First-principles data

We ran HSE06 on P_Se (site 3 of 3) in ordered CdSe0.75Te0.25 (space group R3m, no. 160) (1 in every 12 substituted) (remark: doubtful: it includes the strain energy of another functional's geometry) and found that its substitutional energy is 2.53 eV.

We ran r2SCAN on Cd substituting for Au (next to 4 Ag, 2 Au and 6 Zn) in Au5Ag2Zn5 (space group C2/m) (1 in 15) and found that its substitutional energy is 0.45 eV.